spinel CdAl$_2$O$_4$ (Fd$\bar{3}$m) by HSE06 with spin-orbit coupling where it matters, over all directions => CBM effective mass 0.35 m0
samarium niobium oxide (SmNbO$_4$) (C2/c) by r2SCAN+rVV10, without spin-orbit coupling, over all directions => CBM effective mass 1.48 m0